Simulation summary

MgHgCd2Te4 (I-4, no. 82) | PBE (remark: doubtful: it includes the strain energy of another functional's geometry) | ΔHf -0.5 eV/atom
orthorhombic ZnSb (010) (Pbca, no. 61), t_film = 7.7 Å | PBEsol | EA 4.0 eV
ZnSiN2 (11-20) (R3m, no. 160), t_film = 9.1 Å | HSE06@PBE | EA 3.7 eV
ceria (CeO2), (111) surface, t_film = 6.3 Å | revPBE+D3(BJ) | surface energy σ 1.1 J/m^2 [experiment: CeO2 (Fm-3m): mean surface energy 1.16 J/m² (surface enthalpy, anhydrous surface, averaged over facets, calorimetry on nanoparticles)]
α-quartz GeO2 (0001) (P3_221, no. 154), t_film = 7.6 Å | HSE06@PBE | calculated direct gap Eg,dir 4.597 eV [experiment: bulk GeO2 (hexagonal, quartz type, P3121): band gap 6.6 eV]
FeCo2Pd (P4mm, no. 99) | PBE | density of electronic states g(E) within roughly 0.2 eV on either side of the Fermi level 0.864 states/eV per atom | Fermi velocity averaged over the Fermi surface 3.345 10⁵ m/s | degree of spin polarisation around EF -62.34 % | maximum local spin moment 2.804 Bohr magnetons
InGa2Sb3 (100) (Imm2, no. 44), t_film = 8.8 Å | PBE | ionization potential (IP) 4.4 eV
ordered ZnS0.5Se0.5 (P-4m2, no. 115), neutral Zn-on-S antisite defect (Zn_S), 32-site supercell | HSE06@PBE | calculated width of the largest electronic gap close to EF 1.547 eV | calculated energy gap between occupied and unoccupied states 0.632 eV | maximum local spin moment 0.234 Bohr magnetons
Si3GeSn2 (Imm2), (100) surface, 8.2 Å film, hydrogen-capped | LDA (remark: doubtful: it includes the strain energy of another functional's geometry) | γ (relative to bulk and molecular H2) 0.016 J/m^2
rock-salt SrS (Fm-3m), P substituting for S, 1 in 27 | r2SCAN (remark: doubtful) | maximum local spin moment 0.547 Bohr magnetons
Li2NbBiO6 (11-20) (R-3, no. 148), t_film = 10.5 Å | r2SCAN | ionization potential (IP) 7.4 eV
Nb3CN2 (P6322) | PET-OMAD-S (machine-learned potential) | cell volume per atom 11 Å3/atom
TaW (010) (Cmmm, no. 65), t_film = 11.5 Å | WC | density of electronic states g(E) within roughly 0.2 eV on either side of the Fermi level 0.810 states/eV per atom
half-Heusler ScAuSn (110) (F-43m, no. 216), t_film = 4.6 Å | HSE06 | EA 3.4 eV
HfNbSnS6 (P3m1), Ti substituting for Hf, 1 in 4 | LDA (remark: doubtful: it includes the strain energy of another functional's geometry) | substitutional energy 0.7 eV
ordered PbS0.8Se0.2 (11-20) (R-3m, no. 166), t_film = 8.4 Å | PBE | ionization potential (IP) 4.5 eV
ZnSe, slab model of the (110) surface, around 8 angstroms thick, outermost selenium swapped out for sulfur | PBEsol | mean distance to the closest neighbouring atom 2.315 Å | z_max − z_min of the atomic positions 5.977 Å | nearest-neighbour separation between a substitutional atom and the host film 2.284 Å
Ru2CoNiAl4 (R-3m, no. 166), neutral Al-on-Co antisite defect (Al_Co), 32-site supercell | PBE | average outward movement of the atoms coordinating the defect site 0.109 Å | displacement d_max of the most displaced host atom 0.115 Å
AuAgIn (F-43m, no. 216), neutral Ag monovacancy (V_Ag), 24-site supercell | PBEsol | average outward movement of the atoms coordinating the defect site -0.046 Å | displacement d_max of the most displaced host atom 0.046 Å
ordered In0.5Al0.5N (010) (Pmc2_1, no. 26), t_film = 11.5 Å | PBEsol | calculated direct gap Eg,dir 1.154 eV [experiment: In0.5Al0.5N (alloy, wurtzite, P63mc): optical gap 2.56 eV (film, sputtered on sapphire, degenerate n-type 10^20-10^21 cm-3, Burstein-Moss shifted)]
In3GaSe2S2 (P3m1, no. 156), Al substitutional on Ga (Al_Ga), -3% biaxial strain in the (0001) plane, 1/4 doping | PBE+D3 (remark: doubtful: it includes the strain energy of another functional's geometry) | substitutional energy -0.3 eV
PaS2 (Fm-3m) | HSE06 | net spin moment 0.3 μ_B/atom
In3GaN3As (Cm) | PBEsol | cell volume per atom 17 Å3/atom
Sn2Ge2Se5S3, two-dimensional (2D) nanosheet | PBEsol | ΔHf -0.3 eV/atom